Simulation summary

- trigonal Bi$_{2}$GeN$_{2}$O$_{2}$ [P$\bar{3}$m1]: mTASK average electron effective mass 0.45 mₑ
- triclinic La$_{2}$AgAuO$_{4}$ [P$\bar{1}$], uniaxial strain ∥ [010]: +2%, transverse dimensions constant: DFT-PBEsol average electron effective mass 0.56 mₑ
- tetragonal Pb$_{3}$ZrTi$_{2}$O$_{9}$ [P4/mmm], under 6 GPa pressure: DFT-PBEsol average electron effective mass 0.69 mₑ
- RbLiTeBr4Cl2 [C2], on the lattice of CsLiTeBr4Cl2: DFT (LDA) average electron effective mass 1.57 mₑ
- monoclinic Cd$_{3}$Mg$_{2}$STe$_{4}$ [Cm]: PBEsol+D3(BJ) average electron effective mass 0.12 mₑ
- BiSb3SeTe5, sheet, +4% uniaxial strain in its plane, at right angles to a shortest lattice vector, other dimensions held: DFT-PBEsol average electron effective mass 0.10 mₑ
- WOBr2I2 [P1]: rev-vdW-DF2 average electron effective mass 0.41 mₑ
- In2Ga3P5 [Cm]: DFT-r2SCAN average electron effective mass 0.11 mₑ
- monoclinic In$_{3}$Al$_{2}$PSb$_{4}$ [C2]: DFT-HSE06 average electron effective mass 0.07 mₑ
- Zn3Al2S5Se [R3]: DFT-PBEsol average electron effective mass 0.21 mₑ
- triclinic CoTeCl [P$\bar{1}$], using the CoSeCl cell parameters: r²SCAN+rVV10 (remark: doubtful) average electron effective mass 0.92 mₑ
- rhombohedral Sn$_{2}$GeS$_{6}$ [R$\bar{3}$]: TASK average electron effective mass 0.46 mₑ
- monoclinic CsAlS$_{2}$ [C2/c], ε_[010] = -0.75%, uniaxial: DFT-HSE06 average electron effective mass 0.33 mₑ
- monoclinic C$_{6}$N$_{6}$O$_{3}$ [P2$_{1}$], +1.5% isotropic strain within the (001) plane: rVV10 (remark: doubtful: the cell may not be fully relaxed) average electron effective mass 2.57 mₑ
- cubic NaCaPbNbO$_{6}$ [F$\bar{4}$3m]: DFT-PBEsol average electron effective mass 0.30 mₑ
- rock-salt calcium oxide [Fm$\bar{3}$m], (110) biaxial strain, ε$_{∥}$ = -3.6%, ε$_{⊥}$ = 0: DFT-PBEsol average electron effective mass 0.52 mₑ [experimental value: unstrained CaO (phase not stated): electron mass 0.5 m_e (700 K, Hall mobility)]
- monoclinic ZrMo$_{2}$O$_{8}$ (zirconium molybdate) [C2/m], ε_[001] = +0.8%, uniaxial: TASK average electron effective mass 1.05 mₑ
- rhombohedral CdAs$_{2}$S$_{4}$ [R$\bar{3}$m]: vdW-DF-C09 average electron effective mass 0.21 mₑ
- anticotunnite lithium oxide, +3% isotropic strain within the (100) plane: DFT-r2SCAN average electron effective mass 0.81 mₑ
- rhombohedral InAl$_{3}$AsSb$_{3}$ [R3m]: DFT (LDA) average electron effective mass 0.06 mₑ
- Sb2O3 [P63mc], at 4 GPa: DFT-HSE06 average electron effective mass 0.41 mₑ
- In3Al2P3Sb2 [Imm2], -1% uniaxial strain along [100]: DFT-PBEsol average electron effective mass 0.07 mₑ
- PbSrTi2O6 [P4/mmm], at 4 GPa: optB88-vdW average electron effective mass 0.61 mₑ
- tetragonal C$_{5}$H$_{12}$Se$_{4}$ [I$\bar{4}$]: DFT-HSE06 (remark: doubtful) average electron effective mass 1.04 mₑ
- zircon-type yttrium orthovanadate: DFT-HSE06 average electron effective mass 1.08 mₑ
- triclinic C$_{3}$H$_{5}$N$_{9}$ [P$\bar{1}$], -1.5% isotropic strain within the (001) plane: rVV10 average electron effective mass 2.42 mₑ
- AgPbSeF [P4/nmm]: optB88-vdW (remark: doubtful) average electron effective mass 0.82 mₑ
- tetragonal Ca$_{4}$PSe$_{2}$Cl [I4/mmm]: SCAN+rVV10 (remark: doubtful) average electron effective mass 0.41 mₑ
- huanzalaite (magnesium tungstate), +0.5% isotropic strain within the (001) plane: mTASK average electron effective mass 2.57 mₑ
- cubic InAt [Fm$\bar{3}$m]: DFT-PBEsol average electron effective mass 0.15 mₑ
- MgTa2O6 [P42/mnm], -1.5% uniaxial strain along [110]: DFT-r2SCAN average electron effective mass 1.48 mₑ
- trigonal ScAl$_{3}$B$_{2}$N$_{6}$ [P3m1], under 10 GPa pressure: DFT-r2SCAN average electron effective mass 0.97 mₑ